Within r²SCAN, orthorhombic RhPdMnS4 (space group Imma) is found to have a magnetization M of 0.37 μB/atom.
Within r²SCAN, orthorhombic InNi2Ca2 (space group Cmmm) is found to have a magnetization M of 0.04 μB/atom.
tetragonal PtCo2Nb (space group P4/mmm) was studied in r²SCAN, where its magnetization M equals 0.24 μB/atom.
rhombohedral SrNi2As2O8 (space group R-3) was studied in r2SCAN+U, where its magnetization M equals 0.00 μB/atom.